Calculated properties

r2SCAN run on P42/nmc-phase HfO2 with 6.25% Y cation substitution, charge-compensated by vacancies on 1.56% of O sites, plus uncompensated vacancies on another 3.12% of O sites, stress-free, one quasi-random Hf30Y2O61 cell (remark: not checked against measurements; the tetragonal cell is distorted, and is tetragonal only on average; the cell is held, and may deform if free) finished: average ion-clamped dielectric constant ε∞ = 4.98
r2SCAN+rVV10 run on t-phase HfO2 (P42/nmc) with 6.25% La (cation-site basis) and 1.56% compensating O vacancies (O-site basis), clamped to the polar phase's (111) plane at -2% biaxial strain, in its own lowest orientation, one quasi-random Hf30La2O63 cell (remark: not checked against measurements; the tetragonal cell is distorted, and is tetragonal only on average) finished: average ion-clamped dielectric constant ε∞ = 4.73
r2SCAN+rVV10 run on Hf0.5Zr0.5O2:Gd,Ta (3.12 and 3.12 cat%, respectively) in the monoclinic P21/c phase, stress-free, one quasi-random Hf15Zr15GdTaO64 cell (remark: not checked against measurements) finished: average ion-clamped dielectric constant ε∞ = 4.76
r2SCAN run on tetragonal (P42/nmc) Hf0.5Zr0.5O2 with Al on 3.12% of the cation sites, Ga on 3.12% of the cation sites and compensating vacancies on 1.56% of the O sites, stress-free, one quasi-random Hf15Zr15AlGaO63 cell (remark: not checked against measurements; the tetragonal cell is distorted, and is tetragonal only on average; the cell is held, and may deform if free) finished: average ion-clamped dielectric constant ε∞ = 4.80
HSE06 run on HfO2 in the polar orthorhombic Pca2_1 structure with La replacing 6.25% and Y replacing 6.25% of the cations, charge-balanced by vacancies on 3.12% of the O sites, stress-free, one quasi-random Hf28La2Y2O62 cell (remark: not checked against measurements) finished: average ion-clamped dielectric constant ε∞ = 4.32
HSE06 run on t-phase HfO2 (P42/nmc) with 18.8% Fe (cation-site basis) and 4.69% compensating O vacancies (O-site basis), stress-free, one quasi-random Hf26Fe6O61 cell (remark: not checked against measurements; the tetragonal cell is distorted, and is tetragonal only on average) finished: average ion-clamped dielectric constant ε∞ = 4.52
HSE06 run on ZrO2:Sc,V (9.38 and 9.38 cat%, respectively) in the monoclinic P21/c phase, stress-free, one quasi-random Zr26Sc3V3O64 cell (remark: not checked against measurements) finished: average ion-clamped dielectric constant ε∞ = 4.65
PBEsol run on tetragonal (P42/nmc) ZrO2 with Mg on 3.12% of the cation sites and compensating vacancies on 1.56% of the O sites, clamped to the polar phase's (111) plane at +1% biaxial strain, in its own lowest orientation, one quasi-random Zr31MgO63 cell (remark: not checked against measurements) finished: average ion-clamped dielectric constant ε∞ = 5.47
HSE06 run on tetragonal (P42/nmc) HfO2 with Y on 6.25% of the cation sites and compensating vacancies on 1.56% of the O sites, with the dopants filling adjacent cation planes in turn, normal to the polar phase's c axis, stress-free, Hf30Y2O63 cell (remark: not checked against measurements; the tetragonal cell is distorted, and is tetragonal only on average; the cell is held, and may deform if free) finished: average ion-clamped dielectric constant ε∞ = 4.40
LDA run on t-phase ZrO2 (P42/nmc) with 6.25% Gd (cation-site basis) and 1.56% compensating O vacancies (O-site basis), clamped to the polar phase's (111) plane at 0% biaxial strain, in its own lowest orientation, one quasi-random Zr30Gd2O63 cell (remark: not checked against measurements) finished: average ion-clamped dielectric constant ε∞ = 5.51
HSE06 run on tetragonal (P42/nmc) ZrO2 co-doped with 3.12 at.% La and 3.12 at.% Ta (cation basis), stress-free, one quasi-random Zr30LaTaO64 cell (remark: not checked against measurements) finished: average ion-clamped dielectric constant ε∞ = 4.72
r2SCAN+rVV10 run on vanadium-doped tetragonal Hf0.5Zr0.5O2 (P42/nmc), 12.5% of cation sites occupied by V, with compensating vacancies on 3.12% of cation sites, stress-free, one quasi-random Zr14Hf13V4O64 cell (remark: not checked against measurements; the tetragonal cell is distorted, and is tetragonal only on average) finished: average ion-clamped dielectric constant ε∞ = 5.09
r2SCAN+rVV10 run on tetragonal (P42/nmc) HfO2 doped with 12.5 at.% Ti (cation basis), clamped to the polar phase's (111) plane at -2% biaxial strain, in its own lowest orientation, one quasi-random Hf28Ti4O64 cell (remark: not checked against measurements; the tetragonal cell is distorted, and is tetragonal only on average; the atoms moved further after the cell was relaxed, which leaves some stress) finished: average ion-clamped dielectric constant ε∞ = 4.90
PBEsol run on monoclinic (P21/c) Hf0.25Zr0.75O2 with Ge on 6.25% of the cation sites, stress-free, one quasi-random Zr23Hf7Ge2O64 cell (remark: not checked against measurements) finished: average ion-clamped dielectric constant ε∞ = 5.19
PBEsol run on tetragonal (P42/nmc) Hf0.5Zr0.5O2 doped with 6.25 at.% Si (cation basis), clamped to the polar phase's (111) plane at -3% biaxial strain, in its own lowest orientation, one quasi-random Hf15Zr15Si2O64 cell (remark: not checked against measurements; the tetragonal cell is distorted, and is tetragonal only on average) finished: average ion-clamped dielectric constant ε∞ = 5.14
HSE06 run on monoclinic (P21/c) HfO2 with Ba on 3.12% of the cation sites and compensating vacancies on 1.56% of the O sites, stress-free, one quasi-random Hf31BaO63 cell (remark: not checked against measurements) finished: average ion-clamped dielectric constant ε∞ = 4.25